Simulation summary

La3Ir2PtSn3 [P-62m], (10-10) surface, 13.0 Å film
functional: r2SCAN
work function: 2.71 eV

2H-CuYO2, As_O defect, 1 in every 16 substituted
functional: vdW-DF2
net spin moment of the cell: 1.001 μB
largest spin moment on one atom: 0.224 μB